DFT results

According to r2SCAN meta-GGA, FeSb4 (C2/m) has a density of 6.76 g/cm3, an energy above the lowest-energy combination of other phases of 110 meV per atom, an atomization energy per atom of 2.86 eV per atom and a density of states at the Fermi level of 0.33 per eV per atom.
According to r²SCAN+rVV10, BiGeTe3 (R3m, no. 160) has a density of 7.16 g/cm3, an energy above the lowest-energy combination of other phases of 90 meV per atom, an atomization energy per atom of 2.92 eV per atom and a density of states at the Fermi level of 0.61 per eV per atom.
According to rev-vdW-DF2, Mg2In2Se5 (P-3m1) has a density of 4.78 g/cm3 and an energy above the lowest-energy combination of other phases of 8 meV per atom.
According to r2SCAN meta-GGA, Mn3Ru (Fm-3m) has a density of 7.88 g/cm3, an energy above the lowest-energy combination of other phases of 36 meV per atom, an atomization energy per atom of 4.11 eV per atom and a density of states at the Fermi level of 0.61 per eV per atom.
According to r²SCAN+rVV10, CuRbBr2 (C2/c, no. 15) has a density of 4.32 g/cm3, an energy above the lowest-energy combination of other phases of 12 meV per atom and an atomization energy per atom of 3.14 eV per atom.
At the r²SCAN+rVV10 level, Sc4SbS3 (R-3m, no. 166) shows a density of 4.30 g/cm3, an energy above the lowest-energy combination of other phases of 51 meV per atom, an atomization energy per atom of 5.47 eV per atom and a density of states at the Fermi level of 0.48 per eV per atom.
According to r2SCAN meta-GGA, NiCoS4 (P21/c) has a density of 4.63 g/cm3, an energy above the lowest-energy combination of other phases of 7 meV per atom, an atomization energy per atom of 3.97 eV per atom and a density of states at the Fermi level of 0.16 per eV per atom.
According to r2SCAN meta-GGA, Heusler AlVFe2 has a density of 6.96 g/cm3, an energy above the lowest-energy combination of other phases of -43 meV per atom and an atomization energy per atom of 4.66 eV per atom.
According to r2SCAN meta-GGA, FeMo4Ta5 (R-3m, no. 166) has a density of 13.78 g/cm3, an energy above the lowest-energy combination of other phases of 34 meV per atom, an atomization energy per atom of 6.84 eV per atom and a density of states at the Fermi level of 0.55 per eV per atom.
According to r2SCAN meta-GGA, Ir3MgSc2 (P-3m1, no. 164) has a density of 12.01 g/cm3, an energy above the lowest-energy combination of other phases of -2 meV per atom, an atomization energy per atom of 6.08 eV per atom and a density of states at the Fermi level of 0.32 per eV per atom.
At the rev-vdW-DF2 level, LiAlSnS4 (I-4) shows a density of 2.93 g/cm3 and an energy above the lowest-energy combination of other phases of 46 meV per atom.
According to r2SCAN meta-GGA, ZnRh (Pm-3m, no. 221) has a density of 10.50 g/cm3, an energy above the lowest-energy combination of other phases of -40 meV per atom, an atomization energy per atom of 3.89 eV per atom and a density of states at the Fermi level of 0.47 per eV per atom.
At the r²SCANh level, Mo2WO6 (P21/c, no. 14) shows a density of 7.98 g/cm3 and an energy above the lowest-energy combination of other phases of 12 meV per atom.
According to HSE06 hybrid DFT, LiHo3Ge2O8F2 (C2/c) has a density of 6.92 g/cm3 and an energy above the lowest-energy combination of other phases of 2 meV per atom.
According to r2SCAN meta-GGA, V2NbP (P42/n, no. 86) has a density of 6.65 g/cm3, an energy above the lowest-energy combination of other phases of 97 meV per atom, an atomization energy per atom of 5.48 eV per atom and a density of states at the Fermi level of 0.60 per eV per atom.
According to r²SCAN+rVV10, Y2TeSe2 (Immm, no. 71) has a density of 4.86 g/cm3, an energy above the lowest-energy combination of other phases of 14 meV per atom and an atomization energy per atom of 5.33 eV per atom.
At the r2SCAN meta-GGA level, ScMo2O6 (P21/c) shows a density of 5.42 g/cm3, an energy above the lowest-energy combination of other phases of 34 meV per atom, an atomization energy per atom of 6.17 eV per atom and a density of states at the Fermi level of 0.29 per eV per atom.
At the r2SCAN meta-GGA level, MgZrAg (P4/nmm) shows a density of 6.06 g/cm3, an energy above the lowest-energy combination of other phases of 4 meV per atom, an atomization energy per atom of 3.56 eV per atom and a density of states at the Fermi level of 0.32 per eV per atom.
According to r2SCAN meta-GGA, KSbO3-type Ru3Bi3O11 has a density of 9.10 g/cm3, an energy above the lowest-energy combination of other phases of -7 meV per atom, an atomization energy per atom of 4.59 eV per atom and a density of states at the Fermi level of 0.21 per eV per atom. Experimentally, it has a density of 8.8 g/cm³ (Bi3GaSb2O11 type, directly measured, not X-ray density).
According to r²SCAN+U, Mg5O10As2 (P-1, no. 2) has a density of 3.57 g/cm3.
At the r2SCAN meta-GGA level, V3Ti (Fm-3m, no. 225) shows a density of 5.55 g/cm3, an energy above the lowest-energy combination of other phases of 21 meV per atom and a density of states at the Fermi level of 1.14 per eV per atom.
At the r²SCAN+rVV10 level, SnDyO3Cl (C2/m, no. 12) shows a density of 6.33 g/cm3 and an energy above the lowest-energy combination of other phases of 46 meV per atom.
According to r2SCAN meta-GGA, AlZnPS (P3m1, no. 156) has a density of 3.21 g/cm3 and an atomization energy per atom of 3.70 eV per atom.
At the r2SCAN meta-GGA level, K2Ga(CO3)(PO4) (P21/m) shows a density of 2.89 g/cm3, an energy above the lowest-energy combination of other phases of 30 meV per atom and an atomization energy per atom of 5.07 eV per atom.